Simulation summary

Task: estimate the LDA (VWN) result for orthorhombic Au$_6$GaBi intermetallic in Pmm2.
Answer: density of states within about 0.2 eV of the Fermi energy 0.306 states/eV per atom

Task: estimate the DFT-r2SCAN result for orthorhombic Hf$_2$NbAl intermetallic in Cmcm.
Answer: density of states within about 0.2 eV of the Fermi energy 0.748 states/eV per atom, shear modulus (VRH average) 50.92 GPa, E$_{Hill}$ 134.7 GPa, Poisson's ratio (Hill) 0.323, polycrystalline longitudinal sound velocity 4.353 km/s and S-wave velocity of the polycrystalline material 2.228 km/s

Q: What does r2SCAN+SOC give for Ba2RuCdN in P4/mmm (on the lattice of Ba2RuZnN)?
A: The density of states within about 0.2 eV of the Fermi energy is 0.497 states/eV per atom.

Task: estimate the DFT (LDA) result for Na6CdSn2 in C2/m (at 2 GPa).
Answer: density of states within about 0.2 eV of the Fermi energy 0.169 states/eV per atom

Task: estimate the DFT-r2SCAN result for rhombohedral Ti$_2$Mo$_3$ intermetallic in R$\bar{3}$m (in the unit cell of V$_2$Mo$_3$).
Answer: density of states within about 0.2 eV of the Fermi energy 0.831 states/eV per atom

Q: What does rMS-RPBEl give for cubic scandium nickel boride Sc$_2$Ni$_6$B in Fm$\bar{3}$m (uniaxial strain ∥ [110]: +1.6%)?
A: The density of states within about 0.2 eV of the Fermi energy is 0.630 states/eV per atom.

Q: What does DFT (LDA) give for hexagonal manganese zinc germanide Mn$_3$ZnGe$_2$ in P6/mmm (in the unit cell of Mn$_3$SnGe$_2$)?
A: The density of states within about 0.2 eV of the Fermi energy is 0.985 states/eV per atom, the spin polarization ratio near the Fermi energy is 5.75 %, the maximum local spin moment is 1.825 μB, the magnetocrystalline anisotropy energy (positive for an easy axis) is -0.143 meV per atom, the MAE density (easy axis if positive) is -1.538 MJ/m³ and the orbital moment of the most magnetic element is 0.013 μB.

Q: What does DFT-r2SCAN give for cubic V$_2$Ir intermetallic in Fd$\bar{3}$m?
A: The density of states within about 0.2 eV of the Fermi energy is 0.486 states/eV per atom.

Q: What does DFT-r2SCAN give for tetragonal Nb$_5$Ni$_2$ intermetallic in I4/mmm?
A: The density of states within about 0.2 eV of the Fermi energy is 0.984 states/eV per atom.

Q: What does MS2 give for HfTe3Se in Ama2?
A: The density of states within about 0.2 eV of the Fermi energy is 0.180 states/eV per atom.

Q: What does DFT-PBEsol give for CaF2-type FeSi$_2$ ((111)-plane biaxial strain: +1%)?
A: The density of states within about 0.2 eV of the Fermi energy is 0.871 states/eV per atom, the mean Fermi speed is 4.022 10⁵ m/s, the strain-induced change in total energy is 1.564 meV per atom and the average in-plane stress (tensile positive) is 2.033 GPa.

Q: What does HSE06+D3(BJ) give for A7 P in R-3m (+0.5% uniaxial strain along [1-100])?
A: The density of states within about 0.2 eV of the Fermi energy is 0.108 states/eV per atom.